Calculated properties

| Compound | Space group | System | Method | Result |
|---|---|---|---|---|
| ZrNbC₂ | P4/mmm | same cell size and shape as TiNbC₂ | DFT (PBE) | theoretical band gap 0.0 eV |
| GeCO4 | C2 | - | DFT (PBE) | shortest distance from Ge to its first shell of neighbours 1.753 Å; longest distance from Ge to its first shell of neighbours 1.809 Å |
| Ta₁₀Ge₃Si₃ | Fmm2 | +1% axial strain in the [001] direction | DFT (PBE) | theoretical band gap 0.0 eV |
| InAlO₃ | R3c | +1% (101̄0) biaxial strain, out-of-plane dimension fixed | DFT-LDA | theoretical smallest direct gap 2.103 eV |